Q: What does harmonic phonons (r2SCAN+U, with PBEsol's Born charges) give for CuGd3O6 (P-1) (element: Cu)?
A: The root-mean-square displacement of Cu along one axis at 0 K by r2SCAN+U is 0.0363 Å, the root-mean-square displacement of Cu along one axis at 298 K by r2SCAN+U is 0.065 Å and the lowest frequency by r2SCAN+U among the optical phonons at the zone's centre and the waves that double the cell is 45 cm⁻¹.